When orthorhombic Zn$_{2}$TeSe (space group Pmc2$_{1}$) is calculated with PW91, the energy of formation is -0.50 eV per atom.

We ran vdW-DF-cx on orthorhombic MnFeSSe (space group Pmm2) (remark: doubtful: it includes the strain energy of another functional's geometry) and found that its energy of formation is -0.37 eV per atom.

We ran DFT (PBE) on V$_\text{Ga}^{×}$ (site 1 of 4) in trigonal InGa$_{4}$AlSb$_{6}$ (space group P3m1) (36-atom supercell) and found that its largest spin moment on one atom is 0.069 μB.

We ran DFT (PBE) on rhombohedral Cd$_{2}$SeTe(11-20) (space group R3m) (slab thickness = 8.9 Å) and found that its electron affinity is 4.07 eV.

When a neutral N vacancy (next to 2 Al and 2 B) in AlBN2 (space group Pmc21) (64-atom cell, from the pure elements) is calculated with r2SCAN meta-GGA, the defect formation energy is 4.86 eV.

When SnGe (space group R-3m) is calculated with DFT (PBE), the lattice constant a is 4.390 Å, the lattice constant c is 21.50 Å, the density is 5.311 g/cm³, the mean distance to the nearest neighbour is 2.595 Å and the shortest distance between two atoms other than H is 2.500 Å.

We ran DFT (PBEsol) on tetragonal Sc$_{3}$In$_{2}$N$_{5}$(110) (space group I4/mmm) (slab thickness = 9.2 Å) and found that its calculated band gap is 0.64 eV.

We ran DFT (PBE) on orthorhombic Ti$_{2}$ZnSi(110) (space group Pmmm) (slab thickness = 4.5 Å) and found that its surface energy is 1.55 J/m².

We ran HSE06@PBE on cubic cesium fluorosilicate (space group Fm-3m) and found that its calculated band gap is 9.38 eV.

We ran DFT (PBEsol) on B20 manganese monosilicide and found that its net moment is 0.47 μB per atom. As measured, it has a saturation moment per atom of 0.2 μB (magnetization measurement).

We ran r2SCAN meta-GGA on tetragonal aluminum antimonide(100) (space group I-4m2) (slab thickness = 8.2 Å) (remark: doubtful: it includes the strain energy of another functional's geometry) and found that its surface energy is 0.59 J/m².

When tetragonal scandium tantalate(100) (space group I-4m2) (slab thickness = 3.9 Å) is calculated with DFT (PBEsol), the electron affinity is 3.23 eV.